Computed values

r²SCAN+rVV10 run on TlCuZrTe2Se (space group Cmcm, No. 63) finished: average Bader charge of Tl = 0.56 e, average Bader charge of Cu = 0.23 e, average Bader charge of Zr = 1.84 e, average Bader charge of Te = -0.82 e, average Bader charge of Se = -0.99 e
DFT (r2SCAN) run on SrRh6Bi4 (space group P-6m2, No. 187) finished: average Bader charge of Sr = 1.37 e, average Bader charge of Rh = -0.42 e, average Bader charge of Bi = 0.28 e
DFT (r2SCAN) run on Ba3PdAg2 (space group Pnma) finished: average Bader charge of Ba = 1.11 e, average Bader charge of Pd = -1.12 e, average Bader charge of Ag = -1.10 e
DFT (r2SCAN) run on BaSeF6 (space group R-3m, No. 166) finished: average Bader charge of Ba = 1.81 e, average Bader charge of Se = 2.32 e, average Bader charge of F = -0.69 e
DFT (r2SCAN) run on ZrRhPdAl (space group F-43m) finished: average Bader charge of Zr = 1.73 e, average Bader charge of Rh = -1.70 e, average Bader charge of Pd = -1.33 e, average Bader charge of Al = 1.31 e
DFT (r2SCAN) run on LaNiSb2 (space group P4/nmm) finished: average Bader charge of La = 1.52 e, average Bader charge of Ni = -0.32 e, average Bader charge of Sb = -0.60 e
DFT (r2SCAN) run on BaCu2Al (space group P6_3/mmc, No. 194) finished: average Bader charge of Ba = 1.16 e, average Bader charge of Cu = -1.08 e, average Bader charge of Al = 0.99 e
DFT (r2SCAN) run on Au2Ga13 (space group P-1, No. 2) finished: average Bader charge of Au = -1.01 e, average Bader charge of Ga = 0.15 e
r²SCAN+rVV10 run on MgPb2As2 (space group Cmc21) finished: average Bader charge of Mg = 1.59 e, average Bader charge of Pb = 0.57 e, average Bader charge of As = -1.36 e
r²SCAN+rVV10 run on TlGaCl4 (space group P2_1/m, No. 11) finished: average Bader charge of Tl = 0.80 e, average Bader charge of Ga = 1.65 e, average Bader charge of Cl = -0.61 e
r²SCAN+rVV10 run on C22H28N2NiO10 (space group P-1, No. 2) finished: average Bader charge of N = -1.29 e, average Bader charge of H = 0.27 e, average Bader charge of Ni = 1.32 e, average Bader charge of C = 0.28 e, average Bader charge of O = -1.25 e
DFT (r2SCAN) run on YbCo3 (space group R-3m) finished: average Bader charge of Yb = 1.29 e, average Bader charge of Co = -0.43 e
DFT (r2SCAN) run on Mg2NiAu (space group P4/mmm, No. 123) finished: average Bader charge of Mg = 1.59 e, average Bader charge of Ni = -1.20 e, average Bader charge of Au = -1.98 e
DFT (r2SCAN) run on Ti2RhIr (space group Fm-3m, No. 225) finished: average Bader charge of Ti = 1.51 e, average Bader charge of Rh = -1.13 e, average Bader charge of Ir = -1.90 e
DFT (r2SCAN) run on IrTa(PO4)3 (space group P1, No. 1) finished: average Bader charge of Ir = 2.06 e, average Bader charge of Ta = 3.17 e, average Bader charge of P = 3.91 e, average Bader charge of O = -1.41 e
r²SCAN+rVV10 run on C14H11F2N3S (space group P-1) finished: average Bader charge of C = 0.30 e, average Bader charge of H = 0.08 e, average Bader charge of N = -1.27 e, average Bader charge of S = 0.18 e, average Bader charge of F = -0.69 e
r²SCAN+rVV10 run on ZnC4N4H2S6 (space group Pbcn, No. 60) finished: average Bader charge of Zn = 0.96 e, average Bader charge of C = 0.22 e, average Bader charge of N = -0.78 e, average Bader charge of H = 0.50 e, average Bader charge of S = 0.05 e
DFT (r2SCAN) run on Ca5AlTi3NbSi5O25 (space group P-1) finished: average Bader charge of Ca = 1.64 e, average Bader charge of Al = 2.61 e, average Bader charge of Ti = 2.40 e, average Bader charge of Nb = 2.93 e, average Bader charge of Si = 3.31 e, average Bader charge of O = -1.50 e
r²SCAN+rVV10 run on Ba2PdBi3 (space group Pmm2, No. 25) finished: average Bader charge of Ba = 1.30 e, average Bader charge of Pd = -0.72 e, average Bader charge of Bi = -0.63 e
DFT (r2SCAN) run on PdPtAu2Sn6 (space group P2_1/c, No. 14) finished: average Bader charge of Pd = -0.68 e, average Bader charge of Pt = -1.15 e, average Bader charge of Au = -0.80 e, average Bader charge of Sn = 0.57 e
DFT (r2SCAN) run on Sc3Cu3GeSi2 (space group P-62m, No. 189) finished: average Bader charge of Sc = 1.54 e, average Bader charge of Cu = -0.36 e, average Bader charge of Ge = -0.93 e, average Bader charge of Si = -1.30 e
DFT (r2SCAN) run on Ba2Au4Ga3Sn (space group P-4m2) finished: average Bader charge of Ba = 1.32 e, average Bader charge of Au = -0.98 e, average Bader charge of Ga = 0.33 e, average Bader charge of Sn = 0.29 e
r²SCAN+rVV10 run on K8OI3Cl3 (space group R-3m, No. 166) finished: average Bader charge of K = 0.82 e, average Bader charge of O = -1.52 e, average Bader charge of I = -0.82 e, average Bader charge of Cl = -0.86 e
DFT (r2SCAN) run on YPtZn3 (space group P2_1/m, No. 11) finished: average Bader charge of Y = 1.75 e, average Bader charge of Pt = -1.50 e, average Bader charge of Zn = -0.08 e